Simulation summary

| Formula | System | Method | Remark | Result |
|---|---|---|---|---|
| lateral C diffusion within the coincidence-lattice interface of Rh(111) on Ti-terminated TiN(111) | near-coincidence 16:13 cell, rotated through 13.9°, TiN layer under -0.4% and -0.4% in-plane strain | DFT-r2SCAN | this method missed its lab check; an idealized interface; metastable, as the host can rebuild around the defect | solute segregation energy from the preferred site in bulk rhodium (negative for binding) -0.79 eV |
| gas-phase ligand-exchange reaction SiH2I2 + SiH3N(CH3)2 → SiHI2N(CH3)2 + SiH4 | - | ωB97X-D3(BJ) | - | ΔS_rxn at 298 K and 1 bar -23.4 J/(mol K); ΣZPE(products) − ΣZPE(reactants) -2.8 kJ mol⁻¹ |